According to DFT (LDA), Y$_2$SeH$_4$ (R$\bar{3}$m) (remark: doubtful: it includes the strain energy of another functional's geometry) has a formation energy per atom of -1.16 eV atom⁻¹.
At the DFT-r2SCAN level, AgCu$_2$Al (Pm) shows an a-axis length of 4.543 angstrom, a b-axis lattice constant of 2.779 angstrom, a lattice constant c of 8.943 angstrom, a density of 7.866 g/cm³, a mean distance to the closest neighbouring atom of 2.582 angstrom and a β (conventional cell) of 101.6 degrees.